First-principles data

Calculations on a neutral Ti-on-Nb antisite (site 1 of 2) in HfNb2TiO8 (space group Pmm2) (24-atom cell) with DFT (r2SCAN) yield an electronic density of states near the Fermi level (within about 0.4 eV) of 0.197 states/eV per atom.
With r2SCAN+SOC, we obtain for a silver atom occupying a magnesium lattice site (12-fold site) in intermetallic Mg9LaGa3 (space group P-1) (sublattice concentration 1/18) an electronic density of states near the Fermi level (within about 0.4 eV) of 0.357 states/eV per atom.
Calculations on a nitrogen atom occupying a germanium lattice site (site 3 of 6) in Ge3SiSn3 (space group Cm) (N doping level: 8.33%) with HSE12+SOC yield an electronic density of states near the Fermi level (within about 0.4 eV) of 0.136 states/eV per atom.
With hybrid DFT (HSE06), we obtain for TaNb7AsP7 (space group P2) an electronic density of states near the Fermi level (within about 0.4 eV) of 0.150 states/eV per atom.
Calculations on rutile vanadium dioxide with HSEsol yield an electronic density of states near the Fermi level (within about 0.4 eV) of 0.042 states/eV per atom, a spin polarization near EF of 99.76 % and a maximum spin magnetic moment on a single atom of 0.884 μB.
Calculations on intermetallic Mn4BeSn7 (space group Immm) (middle one of the dopant pairs) with DFT-PBEsol yield an electronic density of states near the Fermi level (within about 0.4 eV) of 0.600 states/eV per atom, a spin polarization near EF of -24.09 %, a total spin moment ms of the cell of 16.37 μB, a maximum spin magnetic moment on a single atom of 2.224 μB and a defect–defect interaction energy (negative if attractive) of -0.313 eV.
Calculations on AsCu3S4 (space group P-43m) with DFT (LDA) yield an electronic density of states near the Fermi level (within about 0.4 eV) of 0.381 states/eV per atom.
With DFT-PBEsol, we obtain for a scandium atom occupying a tantalum lattice site in intermetallic Ta2RhAl3 (space group P63/mmc) (sublattice concentration 1/12) an electronic density of states near the Fermi level (within about 0.4 eV) of 0.624 states/eV per atom.
With DFT (r2SCAN), we obtain for MoFe2Co2 (space group P-1) an electronic density of states near the Fermi level (within about 0.4 eV) of 0.717 states/eV per atom, a spin polarization near EF of -19.95 %, a Voigt–Reuss–Hill shear modulus of 88.63 GPa, a VRH Young's modulus of 231.5 GPa, a maximum spin magnetic moment on a single atom of 2.825 μB and a Poisson's ratio from the Hill-averaged bulk and shear moduli of 0.306.
Calculations on intermetallic NiCu3 (space group I4/mmm) with HSE03 yield an electronic density of states near the Fermi level (within about 0.4 eV) of 0.307 states/eV per atom.
Calculations on In substituting for Al (10-fold site) in Hf2TiRh2NiAl3 (space group Amm2) (1 in 9) with DFT (r2SCAN) yield an electronic density of states near the Fermi level (within about 0.4 eV) of 0.452 states/eV per atom.
Calculations on a strontium atom occupying a lanthanum lattice site (next to 2 As, 1 P and 3 Se) in As3La8PSe4 (space group R-3m) (sublattice concentration 1/16) with BEEF-vdW yield an electronic density of states near the Fermi level (within about 0.4 eV) of 0.484 states/eV per atom.